quadruple perovskite BiMn7O12 [Cm] by r2SCAN+U => average Bader volume per Bi atom 16.0 Å^3, average Bader volume per Mn atom 8.2 Å^3, average Bader volume per O atom 11.4 Å^3
Cl6 La1 Pu1 [P-6] by r2SCAN+rVV10 => saturation magnetization 0.28 T
Ba1 O8 V3 [P2_1/m] by r2SCAN+U => modulus of rigidity 32.9 GPa, E 85.7 GPa, ν 0.30, mass density 4.29 g/cm^3, incompressibility K 68.1 GPa, universal anisotropy index A^U 1.8
Ag2 Br1 Cl2 Cu1 [Cmc2_1] by r2SCAN+rVV10 shifted to the HSE06 gap => calculated optical absorption onset relative to E_g 0.14 eV, direct absorption edge (α = 10 μm⁻¹) 3.38 eV, α_direct at λ = 589 nm 0.00 per μm, photovoltaic efficiency limit of a 0.5 μm film from direct optical transitions 12.3 %
LaMnC [P-1] by r2SCAN => largest on-site spin moment (sphere-integrated) 1.98 Bohr magnetons, relative energy of the lowest-lying non-altermagnetic spin structure (lowest altermagnet taken as zero) -93 meV per magnetic atom
C3H10N9NaO5 [Pc] by r2SCAN+rVV10 shifted to the HSE06 gap => direct absorption edge (α = 1 μm⁻¹) 4.18 eV, calculated optical absorption onset relative to E_g 0.11 eV, direct absorption edge (α = 10 μm⁻¹) 4.18 eV, α_direct at λ = 589 nm 0.00 per μm, photovoltaic efficiency limit of a 0.5 μm film from direct optical transitions 0.0 %
Br3 F1 Pu2 [C2/m] by r2SCAN+U => formation enthalpy -2.33 eV/atom
C34H30N4S2 [P-1] by r2SCAN+rVV10 => n(C 2p) per atom summed over filled states 2.7, barycentre of the filled part of the C 2p band referenced to the valence band edge E_v -5.29 eV, n(H 1s) per atom summed over filled states 0.7, barycentre of the filled part of the H 1s band referenced to the valence band edge E_v -5.30 eV, n(N 2p) per atom summed over filled states 3.5, barycentre of the filled part of the N 2p band referenced to the valence band edge E_v -4.38 eV
Ba3 Cr2 O6 [R-3c] by r2SCAN+U => n(Ba 5p) per atom summed over filled states 5.8, barycentre of the filled part of the Ba 5p band referenced to the valence band edge E_v -11.64 eV, n(Cr 3d) per atom summed over filled states 4.1, barycentre of the filled part of the Cr 3d band referenced to the valence band edge E_v -2.06 eV, n(O 2p) per atom summed over filled states 5.2, barycentre of the filled part of the O 2p band referenced to the valence band edge E_v -2.65 eV
Y2Ru2Si2B [C2/m] by r2SCAN => ħω_p 3.06 eV, root-mean-square Fermi velocity 4.25 ×10⁵ m/s, λ × ρ_0 24.0 ×10⁻¹⁶ Ω m², minimum unscreened plasma frequency 2.06 eV, ω_p,max 3.51 eV, product of resistivity and electron mean free path along the most favourable axis 19.0 ×10⁻¹⁶ Ω m²
F12 Fe2 Pb3 [P-1] by r2SCAN+U shifted to the HSE06 gap => static refractive index n(0) 1.74, high-frequency dielectric constant 3.04, index of refraction n for 589 nm light 1.77, optical anisotropy Δn in the long-wavelength limit 0.018, birefringence Δn at 589 nm 0.018, constringence 35
As2 O7 Tl4 [P-3m1] by r2SCAN => n(Tl 6s) per atom summed over filled states 1.7, barycentre of the filled part of the Tl 6s band referenced to the valence band edge E_v -2.80 eV, n(Tl 6p) per atom summed over filled states 0.7, barycentre of the filled part of the Tl 6p band referenced to the valence band edge E_v -2.92 eV, n(As 4s) per atom summed over filled states 0.5, barycentre of the filled part of the As 4s band referenced to the valence band edge E_v -8.69 eV
SrTi4(AsO4)6 [R-3] by r2SCAN => n(Ti 3d) per atom summed over filled states 1.9, barycentre of the filled part of the Ti 3d band referenced to the valence band edge E_v -3.18 eV, n(As 4s) per atom summed over filled states 0.5, barycentre of the filled part of the As 4s band referenced to the valence band edge E_v -8.22 eV, n(As 4p) per atom summed over filled states 1.1, barycentre of the filled part of the As 4p band referenced to the valence band edge E_v -4.52 eV
Ag1 Al1 La4 [P4/mmm] by r2SCAN => silver site moment -0.04 Bohr magnetons, aluminum site moment -0.04 Bohr magnetons
Bi1 O6 Y3 [R-3] by r2SCAN shifted to the HSE06 gap+SOC => direct absorption edge (α = 1 μm⁻¹) 3.43 eV, calculated optical absorption onset relative to E_g 0.02 eV, direct absorption edge (α = 10 μm⁻¹) 3.84 eV, α_direct at λ = 589 nm 0.00 per μm, photovoltaic efficiency limit of a 0.5 μm film from direct optical transitions 1.5 %
Br5 Na2 Sb1 [C2] by r2SCAN+rVV10 => mean atomic volume 31.2 Å³ per atom
Cl4 Os1 Tb4 [C2/c] by r2SCAN+rVV10 => formation enthalpy -1.82 eV/atom
C2H6N4O [P21/c] by r2SCAN+rVV10 => formation enthalpy -0.38 eV/atom
P2 S6 Tl2 [Immm] by r2SCAN => modulus of rigidity 9.2 GPa, E 23.0 GPa, ν 0.26, mass density 4.30 g/cm^3, incompressibility K 15.2 GPa, universal anisotropy index A^U 0.66
LiBa5Nb4O15 [R-3m] by r2SCAN => NN Nb–O separation 1.88 Å, NN Li–O separation 2.19 Å, NN Ba–O separation 2.76 Å
Ce1 Na4 S8 Y3 [R-3m] by r2SCAN => spacing between the uppermost valence band and the next one of like spin 2.07 eV, energy separation between the spin-up and spin-down valence-band maxima 2.05 eV
Fe2 Mo1 Ni1 [I-4m2] by r2SCAN => Re ε_r at 633 nm wavelength 9.0, imaginary part of the dielectric function at 633 nm 33
TlNpO3 [P4/mbm] by HSE06 => calculated energy band gap 2.44 eV
F8 In2 Zn3 [C2/m] by r2SCAN+rVV10 => bulk/shear modulus ratio 2.96, longitudinal sound velocity 2.72 km/s, transverse speed of sound 1.31 km/s, average speed of sound 1.48 km/s, Debye temperature T_D 173 K, theoretical minimum κ_L 0.46 W m-1 K-1
BaYAuSi3 [Fmmm] by r2SCAN => ħω_p (intraband, unscreened) 2.73 eV, smallest principal Drude plasma energy ħω_p 2.17 eV, position of the lowest plasmon resonance 12.56 eV, total solar absorptance of an opaque surface 53 %, VLT (10 nm film) 23 %, hyperbolic bandwidth 0.00 eV
Y2WO6 [P212121] by r2SCAN => atomisation energy per atom including spin-orbit effects 6.94 eV/atom
As1 Nb1 O4 [P2_1] by r2SCAN => m*_DOS (electrons) 2.7 m_e, effective density of states for electrons at room temperature 1.1e+20 per cm³, E_CB2 − E_CB1 0.35 eV, hole eff. mass 4.0 m_e, effective hole mass for density of states calculations 6.2 m_e, valence-band effective DOS at room temperature 3.9e+20 per cm³
Co6Ni5Pt [Immm] by r2SCAN => elastic constant C44 134 GPa, elastic constant C55 189 GPa, elastic constant C66 137 GPa
Bi4 In1 La2 [P-4m2] by r2SCAN+rVV10 => ħω_p 4.09 eV, root-mean-square Fermi velocity 8.79 ×10⁵ m/s, λ × ρ_0 29.1 ×10⁻¹⁶ Ω m², minimum unscreened plasma frequency 1.27 eV, ω_p,max 4.93 eV, product of resistivity and electron mean free path along the most favourable axis 20.8 ×10⁻¹⁶ Ω m²
Al2 Ca4 Mg1 O14 Si3 [P1] by r2SCAN => bulk modulus B_0 100 GPa
Au2 Se1 Y6 [P2_1/c] by r2SCAN => total m_s (with SOC) 1.57 μB per formula unit
Ag2 Co1 La5 [Pbam] by r2SCAN => DOS at the Fermi level 1.14 per eV per atom